First-principles data

DFT (PBEsol) predicts that a neutral Ti monovacancy (VTi) (10-fold site) in Ti2PtNiSi2 in #160 (24-atom cell, from the pure elements) has a defect formation enthalpy ΔH_f of 4.49 eV.
r2SCAN meta-GGA gives Au replacing Hg (AuHg) (site 3 of 3) in MgCd3Hg3S7 in #8 (11.1% Au) an a-axis length of 18.14 Å, a unit-cell parameter b of 4.120 Å, a c of 10.12 Å, a ⟨d_NN⟩ (dopant site, 4-fold coordination) of 2.547 Å and a ΔV_atom/V_atom of -0.832 %.
DFT (PBEsol) predicts that Ni replacing vanadium (Ni_V) in A15 trivanadium silicide (1 in 24) has a substitution energy of -0.41 eV.
r2SCAN+rVV10 gives Ta replacing Co (TaCo) in CsCl-type cobalt monosilicide in #221 (1 in 16) (remark: doubtful) a substitution energy of 1.66 eV.
AM05 gives the (001) surface plane of FePt2Ni6 in #12 (21.6 Å film) an electronic density of states near the Fermi level (within about 0.2 eV) of 1.273 states/eV per atom, a spin polarisation of the electronic states near the Fermi level of -60.01 % and a maximum local spin moment of 2.895 Bohr magnetons.
HSE06 hybrid DFT gives the (110) surface plane of Ir8Cu in #139 (22.9 Å film) (remark: doubtful: it includes the strain energy of another functional's geometry) a surface formation energy of 3.22 J/m^2.
DFT (PBEsol) gives Al replacing Sn (AlSn) (site 5 of 5) in Zr4NbNi5Sn5 in #160 (1 in 15) a substitution energy of 0.31 eV.
r2SCAN+rVV10 gives a sheet of CaThBr6 in Pmma (2 layers) (remark: doubtful: a label or description may not fit the structure that was computed) a CBM depth below vacuum of 4.17 eV.
DFT (PBEsol) gives Sn replacing Bi (SnBi) in K2AgBi in #63 (1 in 8) a total magnetic moment per cell of 1 Bohr magnetons and a maximum local spin moment of 0.221 Bohr magnetons.
r2SCAN meta-GGA gives Rh2Co3 in #139 a magnetic moment of 1.44 μB/atom.
r2SCAN+D4 predicts that CdHg5Te6 in #1 has a computed HOMO-LUMO gap of 0.000 eV.
SevenNet-0+D3(BJ) (machine-learned potential) gives LaYBiSc3O9 in Cm an atomic volume of 13.2 Å3/atom.
HSE06 hybrid DFT predicts that Pt replacing Ga (PtGa) in gallium(III) nitride (1 in 18) has a computed widest gap in the density of states around E_F of 1.733 eV, a computed HOMO-LUMO gap of 1.733 eV, a total magnetic moment per cell of 3 Bohr magnetons and a maximum local spin moment of 1.248 Bohr magnetons. In the lab, undoped GaN (P63mc) shows a band gap of 3.39 eV (300 K).
DFT (PBEsol) predicts that a neutral Sn-on-Pb antisite (site 1 of 2) in Pb2CdSnS4 in Pmm2 (32-atom cell, from the pure elements) has a defect formation enthalpy ΔH_f of 0.15 eV.
HSE06+D3(BJ) gives a sheet of Sn2PtS5Se in Cm (1 layer) (remark: doubtful) an ionization energy of 6.84 eV.
MS0 gives a neutral Mg vacancy (next to 3 Ir, 7 Mg and 4 Pd) in Mg6IrPd2 in P-3m1 (36-atom cell) an electronic density of states near the Fermi level (within about 0.4 eV) of 0.347 states/eV per atom.